Calculated properties

PBE run on TaWN2 (space group P3m1), at the lattice parameters of TaNbN2 finished: electronic DOS in a window of about ±0.2 eV centered on the Fermi energy = 0.621 states/eV per atom
TPSS run on alpha-PbF2 finished: computed E_gap = 4.39 eV; vs experimental value: PbF2 (CaF2 type, Fm-3m): band gap = 5.0 eV (approximate)
PBEsol run on ZrSi7C8 (space group P3m1) finished: volume per atom = 11.0 Å³/atom
PBE run on inverse perovskite Ca3SnO, +1.5% (001) biaxial strain, out-of-plane dimension fixed (remark: without LO-TO splitting) finished: maximum zone-center phonon frequency (no LO-TO splitting) = 279 cm⁻¹